First-principles data

[DFT-HSE06] α-Al2O3 in R-3c, C replacing O complexed with N replacing O (CO–NO), charge +1, spin 1, about C1 symmetry, nucleus: Al with 5 O at 1.85 to 2.02 Å and 1 N at 2.05 Å, 2.71 Å from the atom with the most spin (remark: the ground state is unsure; the isotropic part lacks core polarization): principal ²⁷Al hyperfine value (smallest in size) = 22.6 MHz, principal ²⁷Al hyperfine value (middle in size) = 23.0 MHz, principal ²⁷Al hyperfine value (largest in size) = 30.1 MHz
[DFT-HSE06] w-AlN, Ge replacing N (GeN), charge +2, spin 3/2, about C3v symmetry, nucleus: Al with 4 N at 1.86 to 2.11 Å, 1 Ge at 2.44 Å and 3 Al at 2.61 Å, 2.44 Å from the atom with the most spin (remark: the isotropic part lacks core polarization): principal ²⁷Al hyperfine value (smallest in size) = -8.50 MHz, principal ²⁷Al hyperfine value (middle in size) = -17.5 MHz, principal ²⁷Al hyperfine value (largest in size) = -17.5 MHz